DD-r²SCAN predicts that a substitutional Ru impurity at the Hf site (Ru<sub>Hf</sub>) in monoclinic HfO<sub>2</sub> (net spin moment: 1 μB for charge -3, 0 μB for charge -4, metastable defect configuration for charge -3) (remark: one charge is never the lowest (negative U)) has a generalised configuration coordinate offset ΔQ between the -3 and -4 charge states of 9.30 amu^½ Å and a largest single-atom relaxation between charge states -3 and -4 of 0.94 Å. DD-r²SCAN gives a substitutional P impurity at the N site (P<sub>N</sub>) in beta-Si<sub>3</sub>N<sub>4</sub> (nitrogen site having 3 silicon neighbours, mean distance 1.73 Å, excess of spin-up over spin-down worth 1 μB at charge +1 and 0 μB at charge 0, charge 0 relaxed to a metastable form) (remark: one charge is never the lowest (negative U)) a generalised configuration coordinate offset ΔQ between the +1 and 0 charge states of 1.05 amu^½ Å and a largest single-atom relaxation between charge states +1 and 0 of 0.14 Å.